[GGA-PBEsol] trilithium arsenide in Pm-3n, on the lattice of Li3P: calculated band gap = 0.83 eV
[r²SCAN] ZnCu2I4 in I-42m, -1% uniaxial strain along [100]: lattice constant c = 11.96 Å, density = 5.311 g/cm³, mean distance to the nearest neighbour = 2.614 Å, shortest distance from I to its first shell of neighbours = 2.611 Å, longest distance from I to its first shell of neighbours = 2.631 Å, mean transverse strain = 0.350 %
[r²SCAN] AuInSn2 in P4/mmm: formation energy = 0.06 eV per atom
[PBEsol+DMFT] ScNbCo4 in F-43m, -1% biaxial strain in the (110) plane: largest lasting moment of a d shell in the paramagnet = 0.227 μB, largest instantaneous moment of a d shell = 1.769 μB, mass enhancement of the quasiparticles = 1.421